DFT results

[GGA-PBEsol] tetragonal ZrGeSb (P4/nmm), under uniaxial strain of +1% in the [001] direction: density of states within about 0.2 eV of the Fermi energy = 0.332 states/eV per atom, strain energy Es = 1.264 meV atom⁻¹, tension-positive uniaxial stress = 1.861 GPa
[HSE06] rhombohedral Mo₂Ru₄CuAl (R-3m): density of states within about 0.2 eV of the Fermi energy = 0.105 states/eV per atom
[r²SCAN] trigonal LaZrAg₂Sb₂ (P-3m1): density of states within about 0.2 eV of the Fermi energy = 0.489 states/eV per atom, Drude plasma energy ħω_p averaged over directions = 3.078 eV, in-plane Drude plasma frequency = 2.727 eV, ωp ∥ c = 3.681 eV, directionally averaged resistivity–mean free path product = 22.52 10⁻¹⁶ Ω m², resistivity–mean free path product in the basal plane = 29.81 10⁻¹⁶ Ω m²
[r2SCAN+SOC] TiTaNbIr (F-43m): density of states within about 0.2 eV of the Fermi energy = 0.729 states/eV per atom, average vF = 3.623 10⁵ m/s
[r²SCAN] ε1-tricopper germanide, +0.75% isotropic strain within the (001) plane: density of states within about 0.2 eV of the Fermi energy = 0.259 states/eV per atom, strain energy Es = 0.673 meV atom⁻¹, mean in-plane stress (negative in compression) = 1.296 GPa
[vdW-DF3-opt2] tetragonal Y₃RuZn₂ (P4/mmm): density of states within about 0.2 eV of the Fermi energy = 0.845 states/eV per atom
[GGA-PBEsol] orthorhombic SrCaAu₂Zn (Imm2): density of states within about 0.2 eV of the Fermi energy = 0.461 states/eV per atom, G_VRH = 19.55 GPa, VRH Young's modulus = 52.71 GPa, ν_VRH = 0.348, vL (polycrystal) = 3.199 km s⁻¹, aggregate shear-wave velocity VS = 1.544 km s⁻¹
[r2SCAN+SOC] trigonal GeSi₆C (P3m1), at the lattice parameters of SnSi₆C: density of states within about 0.2 eV of the Fermi energy = 0.057 states/eV per atom
[LDA] tetragonal MgPb₂ZnSe₄ (P-42m), at the lattice parameters of MgCd₂ZnSe₄: density of states within about 0.2 eV of the Fermi energy = 0.033 states/eV per atom
[AM05] trigonal CoNiCuAl₂ (P3m1): density of states within about 0.2 eV of the Fermi energy = 0.569 states/eV per atom
[GGA-PBEsol] hexagonal BaTlS₆I (P-6m2) (remark: doubtful): density of states within about 0.2 eV of the Fermi energy = 0.276 states/eV per atom
[LDA] Ge2SSeTe2 (P3m1), on the lattice of Hf2SSeTe2: density of states within about 0.2 eV of the Fermi energy = 0.618 states/eV per atom